With r2SCAN, we obtain for monoclinic BaBiO3 (space group C2/m) a DOS near E_F (about ±0.4 eV) of 0.047 states/eV per atom.

Calculations on Pd6ZnIn5 (space group C2/m) with HSE06 yield a DOS near E_F (about ±0.4 eV) of 0.281 states/eV per atom.

With r2SCAN+D3(BJ), we obtain for a two-dimensional crystal of Sb4SSeTe4 (space group Cm) (1 layer) an enthalpy of formation of -0.10 eV/atom.

Calculations on ordered BaTe0.75Se0.25 (space group Im-3m) with r2SCAN yield an orientationally averaged effective hole mass (harmonic average) of 0.311 mₑ.

Calculations on RbMnCl2Br (space group I4/mcm) with PBEsol yield a maximum spin magnetic moment on a single atom of 4.303 μB.

With HSE06, we obtain for intermetallic TiIr2 (space group Pnma) a DOS near E_F (about ±0.4 eV) of 0.438 states/eV per atom.

With MS0, we obtain for Au replacing Cu in intermetallic YNi3Cu2 (space group P6/mmm) (1 in 12) a DOS near E_F (about ±0.4 eV) of 0.815 states/eV per atom.

With PET-OMat-S+D3(BJ) (machine-learned potential), we obtain for In3AlP2Sb2 (space group Amm2) a compression modulus of 54 GPa.

Calculations on a neutral Sr-on-Ti antisite in Sr2TiPd3As4 (space group P-4m2) (40-atom cell) with vdW-DF3-opt2 yield a DOS near E_F (about ±0.4 eV) of 0.367 states/eV per atom.

With PBEsol, we obtain for Si substituting for Al (site 2 of 7) in Al7P3As4 (space group R3m) (1 in 21) a substitutional energy of 1.75 eV.

Calculations on Ni replacing Si in scandium silicide (Sc5Si3) (space group P6_3/mcm) (1 in 12) with PBEsol yield a DOS near E_F (about ±0.4 eV) of 0.779 states/eV per atom.

With r2SCAN-L, we obtain for the (101) surface of TaW6 (space group I4/mmm) (9.4 Å film) a calculated band-gap energy of 0.00 eV.

With rev-vdW-DF2, we obtain for Sn2PtS6 (space group R-3) an average electron effective mass of 0.81 mₑ.

With rVV10+SOC, we obtain for Sb replacing Se (site 1 of 2) in vanadium selenide (VSe2) (space group P6_3/mmc) (12.5% Sb) a DOS near E_F (about ±0.4 eV) of 0.599 states/eV per atom, a net μ_spin per cell of 2.937 μB, a maximum spin magnetic moment on a single atom of 0.905 μB and a maximum absolute site-resolved orbital moment m_orb of 0.007 μB.

With r2SCAN, we obtain for a neutral F vacancy (site 3 of 4) in TlInTiF6 (space group Cm) (36-atom cell) an average displacement of first-nearest-neighbor atoms away from the defect site of 0.183 angstrom and a maximum host-atom displacement of 2.122 angstrom.

With r2SCAN, we obtain for neutral He at an interstitial site in intermetallic Ba2Pt4Ga3Sn (space group P-4m2) (30-atom cell, from the pure elements) a defect formation energy of 1.41 eV.

Calculations on Zr replacing Ta in TaNb5As2P4 (space group P1) (1 in 4) with optB88-vdW yield a calculated energy gap between occupied and unoccupied states of 0.000 eV.

Calculations on a neutral Cu-on-Ti antisite (8-fold site) in Ti3Co4Cu (space group R-3m) (32-atom cell) with r2SCAN yield a DOS near E_F (about ±0.4 eV) of 0.570 states/eV per atom.

Calculations on a neutral vacancy on the Au sublattice (next to 3 In and 6 Sc) in intermetallic ScAuIn (space group P-62m) (27-atom cell, from the pure elements) with HSE06 (remark: doubtful: it includes the strain energy of another functional's geometry) yield a defect formation energy of 2.40 eV.

Calculations on a (0001)-cut slab of intermetallic Mg6Ir2Rh (about 8 Å thick (on the ordered crystal's own axes), with Ag for the outermost Mg) with PBEsol yield a DOS near E_F (about ±0.2 eV) of 0.576 states/eV per atom.

Calculations on Mg2ZnS2Se(110) (space group Cmc2_1) (18.0 Å film) with r2SCAN+D3(BJ)-ATM+SOC yield a CBM depth below vacuum of 3.19 eV.

With PBEsol, we obtain for the (111) surface of YbPt3 (space group Pm-3m) (9.3 Å film) a surface energy of 1.65 J/m².

Calculations on a neutral vacancy on the Ge sublattice (site 1 of 2) in HfGe2SiO8 (space group Pm) (48-atom cell, from the pure elements) with SevenNet-l3i5 (machine-learned potential) yield a defect formation energy of 10.57 eV.

With MACE-MPA-0 (machine-learned potential), we obtain for rubidium cadmium nickel fluoride (Rb2CdNiF6) (space group Fm-3m) (remark: not the ground state) a compression modulus of 55 GPa.